Computed values

We ran DFT (PBEsol) on the solute Au on the (111) surface of Ni (space group Fm-3m) (unreconstructed, with the B step (close-packed, with a triangular microfacet), on the vicinal (332) surface with terraces 11.3 Å wide, one Au per 7.3 Å of step, with Au as an adatom on the terrace, in an fcc hollow) and found that its μ(Au) is 0.1 μB.